crystal & space group & case & theory & remark & result & measured \\
\hline
CuBe4O5 & P4_2/mmc & (102) facet & r2SCAN+U & - & work function 5.81 eV & - \\
OsBe5 & F-43m & (311) facet & r²SCAN & - & surface energy 2.12 J/m² & - \\
Ta3Au2C2 & R-3m & (0001) facet & r²SCAN & on (0001), next to Au & barrier to splitting gaseous H2O in r2SCAN 1.13 eV; barrier to splitting adsorbed H2O in r2SCAN 1.43 eV; transition-state energy for splitting H2O in r2SCAN 1.13 eV; energy of H2O's fragments side by side in r2SCAN 0.55 eV & - \\
SmGaN & P4/nmm & (110) facet & r²SCAN & - & work function 2.59 eV & - \\
CsDyZnSe3 & Cmcm & (010) surface, another cut & r2SCAN+rVV10 & - & surface energy 0.47 J/m² & - \\
Tb3BiO6 & Ia-3 & - & HSE06 & 4f levels left out & calculated band gap 3.51 eV & - \\
PbHgS2 & R-3m & (11-23) facet & r2SCAN+rVV10 & perhaps lowered by a distortion & surface energy 0.38 J/m² & - \\
Ga6Ge2BiAs3 & Cm & (310) facet & r²SCAN & - & surface energy 0.49 J/m² & - \\
LuHf2Ta4N8 & P2/m & - & r²SCAN & - & shear modulus 164 GPa; Young's modulus 402 GPa & - \\
TlSnNb2S4 & P-6m2 & - & r2SCAN+rVV10 & - & shear modulus 33 GPa; Young's modulus 86 GPa & - \\
Al3AsP2 & Cc & H_i defect & r2SCAN+rVV10, against HSE06's band edges & - & defect's deepest level, from the nearer band edge 0.99 eV; defect's donor level, below the conduction-band bottom 0.99 eV; defect's acceptor level, above the valence-band top 1.18 eV; formation energy of interstitial H⁺ at the valence-band top 0.89 eV & - \\
Y5SiSe4 & Immm & (105) facet & r²SCAN & - & work function 2.84 eV & - \\
ScIr2Al & Fm-3m & - & r²SCAN & - & energy of formation -1.09 eV per atom & - \\
Fe7AlB6 & Amm2 & - & r²SCAN & - & density 6.24 g/cm³; energy above competing phases 101 meV/atom; cohesive energy 5.42 eV/atom; states at Fermi level 0.39 per eV per atom & - \\
copper aluminum ditelluride & P2_1/c & - & HSE06 & - & calculated band gap 2.07 eV & CuAlTe2 (I-42d): band gap = 2.06 eV (approximate) \\
Ba4C7 & I-42d & - & r2SCAN+rVV10 & - & density 4.54 g/cm³; energy above competing phases 29 meV/atom; cohesive energy 5.83 eV/atom & - \\
double perovskite Cs2LiLuCl6 & - & - & HSE06 & - & calculated least direct gap 6.76 eV & - \\
LiBaAgGeS4 & P-42_1m & - & HSE06 & - & calculated band gap 2.71 eV & - \\
AgAl3As2S2 & P-4m2 & - & a search for surface states (r2SCAN) & - & calculated part of the gap that surface states fill 0.00 eV; calculated reach of filled surface states into the gap 0.00 eV; calculated reach of empty surface states into the gap 0.00 eV & - \\
V5Pd25Te8 & I4/m & - & PBEsol & - & largest atomic moment 0.71 μB; magnetisation 0.00 T; size of the spin polarisation at Fermi level 0.00 %; lead of parallel spins over the best other order -8 meV per magnetic atom & - \\
Ba3Ir2O7 & I4/mmm & (001) facet & r²SCAN & - & work function 1.90 eV & - \\
Ag3Ga4Se8 & P-4 & - & r2SCAN+rVV10 & - & shear modulus 14 GPa; Young's modulus 39 GPa & - \\
AgPb2Nb3O10 & I4_1/amd & - & HSE06 & - & calculated band gap with spin-orbit coupling 2.77 eV & - \\
TlAsO3 & R-3 & - & an optimally tuned hybrid (PBE-based, with a spin-orbit correction) & - & calculated excess of the least direct gap over the band gap, by the optimally tuned hybrid 0.19 eV & - \\